Calculated properties

Calculations on EuPS3 (P21/c) with GGA-PBE yield a net spin moment of 1.40 μB/atom.
With GGA-PBE, we obtain for cubic TiV₂Mn (F4̄3m) a V/N of 13.3 Å^3/atom.
Calculations on Zr2Mn4BeN2 (I4mm) with r²SCAN+rVV10 yield a formation energy from the elements of -0.85 eV per atom.
Calculations on tetragonal Sr₂GdInTe₄ (I4/mmm) with r2SCAN meta-GGA yield a calculated E_g (direct) of 0.29 eV.
With a learned potential, Reuss's bound at 300 K, on a structure that the potential relaxed and DFT didn't, we obtain for tetragonal Cs₂BaBr₄ (I4̄2d) a K_R (300 K, MLIP) of 17.5 GPa.
With r²SCAN+U+rVV10, we obtain for orthorhombic MnSbF₈ (Cmcm) a V/N of 14.0 Å^3/atom.
With r2SCAN meta-GGA, we obtain for LiV2O4 (C2/m) a ρ_calc of 4.05 g/cm3, an energy relative to competing phases of 45 meV atom⁻¹, a cohesive energy of the solid of 5.76 eV per atom and a N(E_F) of 0.18 per eV per atom.
With GGA-PBE, we obtain for rhombohedral Na₂SnTeO₆ (R3) a formation energy from the elements of -1.50 eV per atom.
With r2SCAN meta-GGA, we obtain for hexagonal GdSc₂B₆ (P6/mmm) a net spin moment of 0.83 μB/atom.
Calculations on rhombohedral Mn₆Co₁₃Ga₄Al₉ (R3̄m) with r2SCAN meta-GGA yield a formation energy from the elements of -0.31 eV per atom.
Calculations on PbFCl-type LaOCl with r²SCAN+D4 yield a formation energy from the elements of -3.58 eV per atom. Experimentally, LaOCl (P4/nmm) has a formation enthalpy of -243.9 kcal/mol, or -3.526 eV/atom (298 K).
Calculations on monoclinic LuYTa₂O₈ (C2) with r2SCAN meta-GGA yield a formation energy from the elements of -3.54 eV per atom.
Calculations on orthorhombic BNI (Aem2) with rev-vdW-DF2 yield a ρ_calc of 4.18 g/cm3 and an energy relative to competing phases of 13 meV atom⁻¹.
With r2SCAN meta-GGA, we obtain for monoclinic Cs₃Pb₃Bi (P2₁/m) a net spin moment of 0.00 μB/atom.
Calculations on rhombohedral SrCaPd (R3m) with r2SCAN meta-GGA yield a V/N of 35.3 Å^3/atom.
With r2SCAN meta-GGA, we obtain for Sr3In2As4 (Pnnm) a V/N of 29.0 Å^3/atom.